| Formula | Case | Method | Remark | Result |
|---|---|---|---|---|
| gaseous Mn(CO)4 | name: tetracarbonylmanganese | binary-encounter-Bethe (BEB) theory on Hartree-Fock orbitals with an ωB97M-V threshold | not checked against measurements; its ionization threshold is unsure; a ground state's spin is unsure | total electron-impact ionization cross section at 8 eV 0.163 Å² |
| gaseous TaO(NH2) | name: amidooxotantalum | binary-encounter-Bethe (BEB) theory on G0W0 levels//ωB97X-D3(BJ) | not checked against measurements; spin-contaminated | total electron-impact ionization cross section at 8 eV 0.256 Å²; total electron-impact ionization cross section at 10 eV 0.975 Å²; total electron-impact ionization cross section at 12 eV 1.66 Å²; total electron-impact ionization cross section at 15 eV 3.10 Å²; total electron-impact ionization cross section at 20 eV 5.24 Å²; total electron-impact ionization cross section at 30 eV 7.83 Å² |